[PBE] NaInO2 in R-3m: lowest q = 0 optical phonon frequency ν_opt (minus sign if imaginary) = -112.6 cm^-1
[PBE] ordered Mg0.5Cd0.5Te in R3m, No. 160: lowest q = 0 optical phonon frequency ν_opt (minus sign if imaginary) = 23.20 cm^-1
[optB86b-vdW] anatase TiO2 in I41/amd, -3% biaxial strain in the (100) plane: lowest q = 0 optical phonon frequency ν_opt (minus sign if imaginary) = 73.64 cm^-1
[PBEsol] PbCdSe2 in P3m1: lowest q = 0 optical phonon frequency ν_opt (minus sign if imaginary) = 11.07 cm^-1
[PBE] half-Heusler titanium cobalt antimonide, +2.4% biaxial strain in the (111) plane: lowest q = 0 optical phonon frequency ν_opt (minus sign if imaginary) = 213.7 cm^-1, average high-frequency dielectric constant = 20.95, isotropically averaged refractive index n(λ → ∞) = 4.577
[SevenNet-0 (machine-learned potential)] RbLuSe2 in R-3m, No. 166, +2.25% shear strain between [11-20] and [1-100]: lowest q = 0 optical phonon frequency ν_opt (minus sign if imaginary) = 57.43 cm^-1
[PBE+D3(BJ)] 2H-tantalum(IV) sulfide in P6_3/mmc, No. 194, at 3 GPa: lowest q = 0 optical phonon frequency ν_opt (minus sign if imaginary) = 24.18 cm^-1
[PET-OMat-S (machine-learned potential)] AlVC2 in R3m, No. 160: lowest q = 0 optical phonon frequency ν_opt (minus sign if imaginary) = 189.7 cm^-1
[SevenNet-0 (machine-learned potential)] Pb3GeSn2 in Imm2, No. 44 (remark: doubtful: it relaxed to a cell whose proportions differ from the given one's by over 8%): lowest q = 0 optical phonon frequency ν_opt (minus sign if imaginary) = 15.26 cm^-1
[MACE-MPA-0 (machine-learned potential)] HfWMo2N4 in P3m1, No. 156: lowest q = 0 optical phonon frequency ν_opt (minus sign if imaginary) = 80.25 cm^-1
[PET-OMat-S (machine-learned potential)] Nb2WHfO8 in C2/m, No. 12: lowest q = 0 optical phonon frequency ν_opt (minus sign if imaginary) = -65.11 cm^-1
[MACE-MPA-0+D3(BJ) (machine-learned potential)] α-quartz BeF2 in P3121, -0.75% biaxial strain in the (0001) plane: lowest q = 0 optical phonon frequency ν_opt (minus sign if imaginary) = 91.84 cm^-1
[PBE] ordered HgS0.5Se0.5 in P6_3mc, No. 186: lowest q = 0 optical phonon frequency ν_opt (minus sign if imaginary) = 18.21 cm^-1
[MACE-MPA-0 (machine-learned potential)] Ga7N3As3P in R3m, No. 160: lowest q = 0 optical phonon frequency ν_opt (minus sign if imaginary) = 35.26 cm^-1
[PET-MAD-S 1.6 (machine-learned potential)] GaS (gallium(II) sulfide), sheet: lowest q = 0 optical phonon frequency ν_opt (minus sign if imaginary) = 69.57 cm^-1
[PBE] BaPtCd in P-6m2, No. 187: lowest q = 0 optical phonon frequency ν_opt (minus sign if imaginary) = 44.53 cm^-1
[MACE-MPA-0 (machine-learned potential)] TiNbAl2 in Pmmm, No. 47: lowest q = 0 optical phonon frequency ν_opt (minus sign if imaginary) = 99.54 cm^-1
[PET-OMat-S+D3(BJ) (machine-learned potential)] tellurium-I, -1.5% biaxial strain in the (0001) plane: lowest q = 0 optical phonon frequency ν_opt (minus sign if imaginary) = 79.73 cm^-1
[PET-OMat-S (machine-learned potential)] RbCuGaN2 in P-4m2, No. 115: lowest q = 0 optical phonon frequency ν_opt (minus sign if imaginary) = 43.73 cm^-1
[PBEsol] quartz (silicon dioxide) in P3_221, No. 154: lowest q = 0 optical phonon frequency ν_opt (minus sign if imaginary) = 121.4 cm^-1, average high-frequency dielectric constant = 2.481, isotropically averaged refractive index n(λ → ∞) = 1.575, birefringence Δn (n_e − n_o) = 0.010 [experiment: electronic permittivity 2.4 (α-quartz), refractive index 1.544 (quartz, at 589 nm, birefringent), size of the birefringence 0.009 (quartz, approximate value)]
[MACE-MPA-0 (machine-learned potential)] Mo3Nb2Cr3N8 in Pm, No. 6 (remark: not the ground state; doubtful: it relaxed to a cell whose proportions differ from the given one's by over 8%): lowest q = 0 optical phonon frequency ν_opt (minus sign if imaginary) = 63.67 cm^-1
[PBEsol] YPt2InBi in P4/nmm, No. 129: lowest q = 0 optical phonon frequency ν_opt (minus sign if imaginary) = -44.73 cm^-1
[PBEsol] TiNb3Li4 in Im-3m, -3% biaxial strain in the (111) plane, other dimensions held: lowest q = 0 optical phonon frequency ν_opt (minus sign if imaginary) = 50.94 cm^-1
[PET-OMAD-S (machine-learned potential)] ordered PtCd0.5Zn0.5 in P4/mmm, No. 123: lowest q = 0 optical phonon frequency ν_opt (minus sign if imaginary) = 73.28 cm^-1